Simulation summary

Within DFT (r2SCAN), a (100)-oriented surface of Ba(BF₄)₂ (C2/m) (top layer F, then B) is found to have a position of filled surface states above the valence band edge of 0.54 eV and an isotropic surface stress f (tensile positive) of 0.6 N/m.
A (110)-oriented surface of GeAs₂O₇ (P1̄) (top layer half a plane of O, then As) was studied in DFT (r2SCAN), where its position of filled surface states above the valence band edge equals 1.03 eV, its unoccupied surface-state position below the conduction band edge equals 0.11 eV and its isotropic surface stress f (tensile positive) equals 1.9 N/m.
A (102̄)-oriented surface of Zn₂(BO₃)(OH) (P2₁) (top layer ZnO, then Zn) was studied in DFT (r2SCAN), where its position of filled surface states above the valence band edge equals 0.40 eV and its isotropic surface stress f (tensile positive) equals -0.2 N/m.
A (100)-oriented surface of LiAsO₃ (C2/c) (top layer half a plane of Li, then O) was studied in DFT (r2SCAN), where its position of filled surface states above the valence band edge equals 0.24 eV and its isotropic surface stress f (tensile positive) equals 0.0 N/m.
A (210)-oriented surface of rock-salt CaO (top layer CaO, then CaO) was studied in DFT (r2SCAN), where its position of filled surface states above the valence band edge equals 0.13 eV, its unoccupied surface-state position below the conduction band edge equals 0.72 eV and its isotropic surface stress f (tensile positive) equals 0.8 N/m.
A (101̄1)-oriented surface of K₃Mo₂Br₉ (P6₃/m) (top layer Br, then K) was studied in r²SCAN+U+rVV10, where its position of filled surface states above the valence band edge equals 0.28 eV, its unoccupied surface-state position below the conduction band edge equals 0.16 eV and its isotropic surface stress f (tensile positive) equals -0.1 N/m.
Within DFT (r2SCAN), a (102)-oriented surface of BaAgSeF (P4/nmm) (top layer AgF, then Se) is found to have a position of filled surface states above the valence band edge of 0.31 eV and an isotropic surface stress f (tensile positive) of 0.5 N/m.
Within DFT (r2SCAN), a (001)-oriented surface of La₂TiO₅ (Pnma) (top layer O, then La) is found to have a position of filled surface states above the valence band edge of 0.23 eV, an unoccupied surface-state position below the conduction band edge of 0.49 eV and an isotropic surface stress f (tensile positive) of 2.1 N/m.